Simulation summary

Ca1 La1 Mg2 in #71 was studied in HISS, where its cell volume per atom equals 31.9 Å3/atom.
B2 C2 Ca1 in #140 was studied in PBEsol+D3(BJ), where its cell volume per atom equals 10.1 Å3/atom.
In3 N2 P1 in #157 was studied in PET-OMat-S (machine-learned potential), where its cell volume per atom equals 19.2 Å3/atom.
Within DFT (r2SCAN), Co1 La2 Sn1 in #160 (under biaxial strain of +0.8% in the (11-20) plane) is found to have a cell volume per atom of 25.8 Å3/atom.
FeRhAl2 in P4/mmm was studied in DFT (r2SCAN), where its cell volume per atom equals 12.3 Å3/atom.
Cr2 Li3 Mo1 O6 in #12 was studied in DFT-PBEsol (remark: doubtful), where its cell volume per atom equals 8.6 Å3/atom.
Within PET-OMat-S (machine-learned potential), Al2 B4 N3 P3 in #21 (uniaxial strain ε = +1.5% along [100]) is found to have a cell volume per atom of 10.4 Å3/atom.
LaScS3 in Cmcm was studied in MACE-MPA-0 (machine-learned potential), where its cell volume per atom equals 22.2 Å3/atom.